At the DFT (PBEsol) level, Pb3HgSeTe3 (Amm2, No. 38) (remark: without LO-TO splitting) shows a highest zone-center phonon of 142 cm-1.
At the PET-OMat-S (machine-learned potential) level, NbTaMo4 (Cmmm, No. 65) (+3% [100]/[001] shear strain) (remark: without LO-TO splitting) shows a highest zone-center phonon of 258 cm-1.
At the DFT (PBEsol) level, YSc5WO12 (P1, No. 1) ((001)-plane biaxial strain: +2%) (remark: without LO-TO splitting) shows a highest zone-center phonon of 805 cm-1.
According to Stillinger-Weber (force field), Hg3ZnSTe3 (R3m, No. 160) (remark: without LO-TO splitting) has a highest zone-center phonon of 382 cm-1.
At the PET-OMat-S (machine-learned potential) level, Mo3Al2Cu3 (P-4m2) (remark: without LO-TO splitting) shows a highest zone-center phonon of 323 cm-1.
At the DFT (r2SCAN) level, CaZnGa (P63/mmc, No. 194) (external pressure of 0.5 GPa) (remark: without LO-TO splitting) shows a highest zone-center phonon of 206 cm-1.
According to hybrid DFT (HSE06), Ba2GeO4 (I4/mmm, No. 139) (uniaxial ε_[001] = +2%, ε⊥ = 0) (remark: without LO-TO splitting) has a highest zone-center phonon of 530 cm-1.
According to DFT (r2SCAN), zinc-blende BeO (remark: without LO-TO splitting) has a highest zone-center phonon of 726 cm-1. Measurements on BeO (bromellite, P63mc) find a highest zone-centre phonon of 1097 cm⁻¹ (Raman).
According to DFT (r2SCAN), TiNbC2 (Pmm2, No. 25) (lattice fixed to that of WNbC2) (remark: without LO-TO splitting) has a highest zone-center phonon of 595 cm-1.
At the MEAM (force field) level, MnFe7 (Fm-3m) (remark: without LO-TO splitting) shows a highest zone-center phonon of 252 cm-1.
According to PET-OMAD-S (machine-learned potential), Pb7S2Se3Te2 (R3m, No. 160) (remark: without LO-TO splitting) has a highest zone-center phonon of 225 cm-1.
At the PET-OMAD-S (machine-learned potential) level, Cu2HgSiSeTe3 (Cm, No. 8) (uniaxial ε_[100] = -3.6%, ε⊥ = 0) (remark: without LO-TO splitting) shows a highest zone-center phonon of 384 cm-1.